First-principles data

* AlIn2ScN4 (No. 47): r2SCAN meta-GGA (remark: doubtful: it includes the strain energy of another functional's geometry) energy of mixing from Sc3AlN4 and In3AlN4 in the Pmmm structure 42.35 meV/atom